ωB97M-V/SMD//B3LYP-D4 with 12 explicit outer waters and a learned potential's vibrations run on aqueous conversion of [Ga(C5H7NO4)(H2O)3]⁺ (octahedral, singlet, ligand bound by 1 amine N and 2 carboxyl O) to [Ga(C5H8NO4)(OH)(H2O)3]⁺ (octahedral, singlet, ligand bound by 1 amine N and 1 carboxyl O, protonated at carboxyl O), balanced by liquid water; ligand, in any protonation state: L-glutamate (remark: not checked against measurements; unsure by about 10 kJ/mol) finished: standard Gibbs energy change at 25 °C = 8.0 kJ/mol
ωB97M-V/SMD//B3LYP-D4 with 12 explicit outer waters and a learned potential's vibrations run on aqueous conversion of [Ti(C6H6O7)(OH)(H2O)2]⁺ (octahedral, singlet, ligand bound by 1 alcohol O and 2 carboxyl O, protonated at carboxyl O ×2) to [Ti(C6H7O7)(OH)2(H2O)2]⁺ (octahedral, singlet, ligand bound by 1 alcohol OH and 1 carboxyl O, protonated at carboxyl O ×2 and coordinated alcohol O), balanced by liquid water; ligand, in any protonation state: citrate (remark: not checked against measurements; unsure by about 10 kJ/mol) finished: standard Gibbs energy change at 25 °C = 34.0 kJ/mol
ωB97M-V/SMD//B3LYP-D4 with no outer waters run on aqueous conversion of [TiCl4(OH)(H2O)]²⁻ (octahedral, doublet) to [TiCl4(OH)]²⁻ (trigonal bipyramidal, doublet), H₂O(l) used to balance the equation (remark: not checked against measurements) finished: standard Gibbs energy change at 25 °C = 7.0 kJ/mol
r2SCAN-D4/SMD//B3LYP-D4 with no outer waters run on aqueous conversion of [Te(C6H6O7)(OH)2(H2O)] (distorted octahedral, singlet, ligand bound by 1 alcohol O and 2 carboxyl O, protonated at carboxyl O ×2) to [Te(C6H6O7)(OH)2] (square pyramidal, singlet, ligand bound by 1 alcohol O and 2 carboxyl O, protonated at carboxyl O ×2), balanced by liquid water; ligand, in any protonation state: citrate (remark: not checked against measurements) finished: standard Gibbs energy change at 25 °C = -16.3 kJ/mol
PBE0-D3(BJ)/SMD//B3LYP-D4 with no outer waters run on the aqueous conversion of [Ni(NH2OH)(OH)(H2O)4]⁺ (octahedral, triplet, ligand bound by 1 amine N, protonated at O on N) to [Ni(NH2O)(H2O)5]⁺ (octahedral, triplet, ligand bound by 1 amine N), balanced by liquid water; ligand, in any protonation state: hydroxylamine (remark: not checked against measurements) finished: standard Gibbs energy change at 25 °C = 25.2 kJ/mol
r2SCAN-D4/SMD//B3LYP-D4 with no outer waters run on aqueous conversion of [Fe(C2O4)(OH)(H2O)3]⁻ (octahedral, quintet, ligand bound by 2 carboxyl O) to [Fe(C2O4)(OH)(H2O)2]⁻ (trigonal bipyramidal, quintet, ligand bound by 2 carboxyl O), balanced by liquid water; ligand, in any protonation state: oxalate (remark: not checked against measurements) finished: standard Gibbs energy change at 25 °C = -3.4 kJ/mol
ωB97M-V/SMD//B3LYP-D4 with no outer waters run on the aqueous conversion of [Sn(C2H8NO)2(OH)2]²⁺ (distorted seesaw, singlet, ligand bound by 2 alcohol OH, protonated at amine N ×2 and coordinated alcohol O ×2) to [Sn(C2H7NO)(C2H8NO)(OH)]²⁺ (seesaw, singlet, ligand bound by 2 alcohol OH and 1 amine N, protonated at amine N and coordinated alcohol O ×2), balanced by liquid water; ligand, in any protonation state: ethanolamine (remark: not checked against measurements) finished: standard Gibbs energy change at 25 °C = -0.7 kJ/mol
r2SCAN-D4/SMD//B3LYP-D4 with no outer waters run on the aqueous conversion of [Co(C3H4N2)(OH)(H2O)4]²⁺ (octahedral, singlet, ligand bound by 1 ring N, protonated at ring N) to [Co(C3H3N2)(H2O)5]²⁺ (octahedral, quintet, ligand bound by 1 ring N), balanced by liquid water; ligand, in any protonation state: imidazole (remark: not checked against measurements) finished: standard Gibbs energy change at 25 °C = 41.0 kJ/mol
ωB97M-V/SMD//B3LYP-D4 with no outer waters run on aqueous conversion of [Fe(C6H6NO6)(H2O)2] (distorted octahedral, sextet, ligand bound by 1 amine N and 3 carboxyl O) to [Fe(C6H6NO6)(H2O)3] (capped octahedral, sextet, ligand bound by 1 amine N and 3 carboxyl O), balanced by liquid water; ligand, in any protonation state: nitrilotriacetate (remark: not checked against measurements) finished: standard Gibbs energy change at 25 °C = 8.0 kJ/mol
LC-ωPBE-D3(BJ)/SMD//B3LYP-D4 with no outer waters run on aqueous conversion of [Mn(C2H3O2)(OH)(H2O)4] (distorted octahedral, sextet, ligand bound by 1 carboxyl O) to [Mn(C2H3O2)(OH)(H2O)3] (trigonal bipyramidal, sextet, ligand bound by 1 carboxyl O), balanced by liquid water; ligand, in any protonation state: acetate (remark: not checked against measurements) finished: standard Gibbs energy change at 25 °C = -15.5 kJ/mol
PBE0-D3(BJ)/SMD//B3LYP-D4 with no outer waters run on the aqueous conversion of [MoO(C4H4O6)(OH)(H2O)2] (distorted octahedral, doublet, ligand bound by 1 alcohol O and 1 carboxyl O, protonated at alcohol O and carboxyl O) to [MoO(C4H4O6)(OH)(H2O)] (trigonal bipyramidal, doublet, ligand bound by 1 alcohol O and 1 carboxyl O, protonated at alcohol O and carboxyl O), balanced by liquid water; ligand, in any protonation state: L-tartrate (remark: not checked against measurements) finished: standard Gibbs energy change at 25 °C = -15.7 kJ/mol
PBE0-D3(BJ)/SMD//B3LYP-D4 with no outer waters run on the aqueous conversion of [MoO(C2H4NO2)(OH)2(H2O)] (distorted octahedral, doublet, ligand bound by 1 amine N and 1 carboxyl O) to [MoO(C2H4NO2)(OH)2] (square pyramidal, doublet, ligand bound by 1 amine N and 1 carboxyl O), balanced by liquid water; ligand, in any protonation state: glycinate (remark: not checked against measurements) finished: standard Gibbs energy change at 25 °C = -18.6 kJ/mol
r2SCAN-D4/SMD//B3LYP-D4 with no outer waters run on the aqueous conversion of [Zn(C6H12NO4)(H2O)2]⁺ (distorted octahedral, singlet, ligand bound by 2 alcohol OH, 1 amine N and 1 carboxyl O, protonated at coordinated alcohol O ×2) to [Zn(C6H12NO4)(H2O)]⁺ (trigonal bipyramidal, singlet, ligand bound by 2 alcohol OH, 1 amine N and 1 carboxyl O, protonated at coordinated alcohol O ×2), balanced by liquid water; ligand, in any protonation state: bicinate (remark: not checked against measurements) finished: standard Gibbs energy change at 25 °C = 15.4 kJ/mol
r2SCAN-D4/SMD//B3LYP-D4 with no outer waters run on aqueous conversion of [Pt(CH2N5)(OH)(H2O)2] (square planar, singlet, ligand bound by 1 ring N) to [Pt(CH3N5)(OH)2(H2O)] (square planar, singlet, ligand bound by 1 ring N, protonated at ring N), balanced by liquid water; ligand, in any protonation state: 5-aminotetrazolate (remark: not checked against measurements) finished: standard Gibbs energy change at 25 °C = 1.4 kJ/mol
PBE0-D3(BJ)/SMD//B3LYP-D4 with no outer waters run on the aqueous conversion of [Sn(NO3)(OH)(H2O)] (roughly pyramidal, with the ion at the apex, singlet, ligand bound by 2 O) to [Sn(NO3)(OH)(H2O)3] (square pyramidal, singlet, ligand bound by 1 O), balanced by liquid water; ligand, in any protonation state: nitrate (remark: not checked against measurements) finished: standard Gibbs energy change at 25 °C = 20.3 kJ/mol
r2SCAN-D4/SMD//B3LYP-D4 with no outer waters run on aqueous conversion of [Ce(C3H6NO2)(H2O)7]²⁺ (capped square antiprismatic, doublet, ligand bound by 1 amine N and 1 carboxyl O) to [Ce(C3H6NO2)(H2O)8]²⁺ (tricapped trigonal prismatic, doublet, ligand bound by 1 carboxyl O), balanced by liquid water; ligand, in any protonation state: L-alaninate (remark: not checked against measurements; Ce's f orbital was held fixed, which can move it by several kJ/mol) finished: standard Gibbs energy change at 25 °C = 11.0 kJ/mol
ωB97M-V/SMD//B3LYP-D4 with 12 explicit outer waters and a learned potential's vibrations run on aqueous conversion of [Cu(NH2OH)3]⁺ (trigonal planar, singlet, ligand bound by 3 amine N, protonated at O on N ×3) to [Cu(NH2OH)3]⁺ (T-shaped, singlet, ligand bound by 3 amine N, protonated at O on N ×3), ligand, in any protonation state: hydroxylamine (remark: not checked against measurements; unsure by about 10 kJ/mol; a species may have a lower form) finished: standard Gibbs energy change at 25 °C = 5.0 kJ/mol
PBE0-D3(BJ)/SMD//B3LYP-D4 with no outer waters run on the aqueous conversion of [Ru(NH3)3(H2O)4]⁴⁺ (capped trigonal prismatic, singlet) to [Ru(NH3)3(H2O)3]⁴⁺ (octahedral, triplet), balanced by liquid water (remark: not checked against measurements) finished: standard Gibbs energy change at 25 °C = -42.5 kJ/mol
r2SCAN-D4/SMD//B3LYP-D4 with no outer waters run on aqueous conversion of [Cr(C2HO4)(H2O)4]²⁺ (octahedral, quartet, ligand bound by 2 carboxyl O, protonated at carboxyl O) to [Cr(C2HO4)(H2O)5]²⁺ (octahedral, quartet, ligand bound by 1 carboxyl O, protonated at carboxyl O), balanced by liquid water; ligand, in any protonation state: oxalate (remark: not checked against measurements) finished: standard Gibbs energy change at 25 °C = -3.1 kJ/mol
ωB97M-V/SMD//B3LYP-D4 with no outer waters run on aqueous conversion of [Fe(C4H2O4)(H2O)4]⁺ (octahedral, sextet, ligand bound by 2 carboxyl O) to [Fe(C4H3O4)(OH)(H2O)4]⁺ (octahedral, sextet, ligand bound by 1 carboxyl O, protonated at carboxyl O), balanced by liquid water; ligand, in any protonation state: maleate (remark: not checked against measurements) finished: standard Gibbs energy change at 25 °C = 3.8 kJ/mol
LC-ωPBE-D3(BJ)/SMD//B3LYP-D4 with no outer waters run on aqueous conversion of [Pt(C6H5N3)(OH)4(H2O)] (octahedral, singlet, ligand bound by 1 ring N, protonated at ring N) to [Pt(C6H4N3)(OH)3(H2O)2] (octahedral, singlet, ligand bound by 1 ring N), balanced by liquid water; ligand, in any protonation state: benzotriazole (remark: not checked against measurements) finished: standard Gibbs energy change at 25 °C = 8.4 kJ/mol
ωB97M-V/SMD//B3LYP-D4 with no outer waters run on aqueous conversion of [Fe(C10H12N2O8)(OH)]²⁻ (distorted pentagonal bipyramidal, sextet, ligand bound by 2 amine N and 4 carboxyl O) to [Fe(C10H12N2O8)(OH)]²⁻ (octahedral, sextet, ligand bound by 2 amine N and 3 carboxyl O), ligand, in any protonation state: ethylenediaminetetraacetate (remark: not checked against measurements) finished: standard Gibbs energy change at 25 °C = -6.6 kJ/mol
ωB97M-V/SMD//B3LYP-D4 with 12 explicit outer waters and a learned potential's vibrations run on aqueous conversion of [In(C2H3O2)3(H2O)3] (octahedral, singlet, ligand bound by 3 carboxyl O) to [In(C2H3O2)3(H2O)] (pentagonal bipyramidal, singlet, ligand bound by 6 carboxyl O), balanced by liquid water; ligand, in any protonation state: acetate (remark: not checked against measurements; unsure by about 10 kJ/mol) finished: standard Gibbs energy change at 25 °C = 25.0 kJ/mol
ωB97M-V/SMD//B3LYP-D4 with no outer waters run on aqueous conversion of [Mn(SO4)2(H2O)4]²⁻ (octahedral, sextet, ligand bound by 2 sulfuryl O) to [Mn(SO4)2(H2O)3]²⁻ (octahedral, sextet, ligand bound by 3 sulfuryl O), balanced by liquid water; ligand, in any protonation state: sulfate (remark: not checked against measurements) finished: standard Gibbs energy change at 25 °C = 4.6 kJ/mol
r2SCAN-D4/SMD//B3LYP-D4 with no outer waters run on aqueous conversion of [TiO(C2H3NO2)(OH)2]²⁻ (distorted square pyramidal, singlet, ligand bound by 1 O on N and 1 carbonyl O) to [Ti(C2H3NO2)(OH)4]²⁻ (octahedral, singlet, ligand bound by 1 O on N and 1 carbonyl O), balanced by liquid water; ligand, in any protonation state: acetohydroxamate (remark: not checked against measurements) finished: standard Gibbs energy change at 25 °C = 5.7 kJ/mol
r2SCAN-D4/SMD//B3LYP-D4 with no outer waters run on aqueous conversion of [Ce(C2H5O7P2)(OH)(H2O)4] (dodecahedral, singlet, ligand bound by 3 phosphoryl O, protonated at alcohol O and phosphoryl O) to [Ce(C2H5O7P2)(OH)(H2O)4] (square antiprismatic, singlet, ligand bound by 1 alcohol O and 2 phosphoryl O, protonated at phosphoryl O ×2), ligand, in any protonation state: 1-hydroxyethane-1,1-diphosphonate (remark: not checked against measurements) finished: standard Gibbs energy change at 25 °C = -1.9 kJ/mol
LC-ωPBE-D3(BJ)/SMD//B3LYP-D4 with no outer waters run on aqueous conversion of [Ru(HO2)3(H2O)3]⁺ (distorted octahedral, singlet, ligand bound by 3 O, protonated at O ×3) to [Ru(HO2)3(H2O)3]⁺ (octahedral, triplet, ligand bound by 3 O, protonated at O ×3), ligand, in any protonation state: peroxide (remark: not checked against measurements; a structure keeps a stray imaginary mode) finished: standard Gibbs energy change at 25 °C = 6.1 kJ/mol
PBE0-D3(BJ)/SMD//B3LYP-D4 with no outer waters run on the aqueous conversion of [Sn(C3H4N2)2(H2O)2]²⁺ (distorted seesaw, singlet, ligand bound by 2 ring N, protonated at ring N ×2) to [Sn(C3H4N2)2(H2O)]²⁺ (trigonal pyramidal, singlet, ligand bound by 2 ring N, protonated at ring N ×2), balanced by liquid water; ligand, in any protonation state: imidazole (remark: not checked against measurements) finished: standard Gibbs energy change at 25 °C = 4.3 kJ/mol
r2SCAN-D4/SMD//B3LYP-D4 with no outer waters run on aqueous conversion of [RuO2(C6H6O7)(H2O)] (trigonal bipyramidal, triplet, ligand bound by 1 alcohol O and 1 carboxyl O, protonated at carboxyl O ×2) to [RuO(C6H6O7)(OH)2(H2O)] (octahedral, singlet, ligand bound by 1 alcohol O and 1 carboxyl O, protonated at carboxyl O ×2), balanced by liquid water; ligand, in any protonation state: citrate (remark: not checked against measurements) finished: standard Gibbs energy change at 25 °C = 8.8 kJ/mol
r2SCAN-D4/SMD//B3LYP-D4 with no outer waters run on aqueous conversion of [RuO(SO4)(H2O)4] (octahedral, triplet, ligand bound by 1 sulfuryl O) to [RuO(SO4)(H2O)3] (octahedral, triplet, ligand bound by 2 sulfuryl O), balanced by liquid water; ligand, in any protonation state: sulfate (remark: not checked against measurements) finished: standard Gibbs energy change at 25 °C = 10.1 kJ/mol
LC-ωPBE-D3(BJ)/SMD//B3LYP-D4 with no outer waters run on aqueous conversion of [CuF(H2O)5]²⁺ (octahedral, triplet) to [CuF(H2O)5]²⁺ (octahedral, singlet) (remark: not checked against measurements) finished: standard Gibbs energy change at 25 °C = 63.9 kJ/mol
ωB97M-V/SMD//B3LYP-D4 with no outer waters run on the aqueous conversion of [La(SO4)(OH)(H2O)6] (distorted dodecahedral, singlet, ligand bound by 1 sulfuryl O) to [La(SO4)(OH)(H2O)4] (octahedral, singlet, ligand bound by 1 sulfuryl O), balanced by liquid water; ligand, in any protonation state: sulfate (remark: not checked against measurements) finished: standard Gibbs energy change at 25 °C = -0.6 kJ/mol